{"formula": "monoclinic Zr3Si3N8", "sg": "#5", "xc": "DFT-PBEsol", "calculated band gap [eV]": 1.51}
{"formula": "rhombohedral BaHgO2", "sg": "#166", "case": "+2.4% uniaxial strain along [1-100], other dimensions held", "xc": "HSE06@PBE", "calculated smallest direct gap [eV]": 4.207}
{"formula": "rhombohedral Li4NbCo3O8", "sg": "#166", "xc": "DFT-r2SCAN", "remark": "doubtful: it includes the strain energy of another functional's geometry", "formation energy [eV per atom]": -2.02}
{"formula": "Ge3Sb2S3Te3", "sg": "Cm", "case": "-1.5% biaxial strain in the (100) plane", "xc": "SevenNet-l3i5 (machine-learned potential)", "energy relative to the unstrained structure [meV per atom]": 2.172, "mean in-plane normal stress in the tension-positive convention [GPa]": -0.822}
{"formula": "tetragonal CdPbAs2", "sg": "#115", "case": "at 4 GPa", "xc": "DFT-PBEsol", "remark": "doubtful", "electronic density of states near the Fermi level (within about 0.2 eV) [states/eV per atom]": 0.118}
{"formula": "tetragonal W2AuAl5", "sg": "#123", "case": "at 5 GPa", "xc": "DFT (LDA)", "electronic density of states near the Fermi level (within about 0.2 eV) [states/eV per atom]": 0.213}
{"formula": "trigonal TiSiC2", "sg": "#156", "case": "-1.5% biaxial strain in the (0001) plane", "xc": "DFT-PBEsol", "frequency of the lowest Γ-point optical mode (negative values denote imaginary frequencies) [cm^-1]": 72.52}
{"formula": "PtCrO2", "sg": "C2/m", "xc": "SevenNet-l3i5 (machine-learned potential)", "remark": "doubtful", "bulk elastic modulus [GPa]": 158}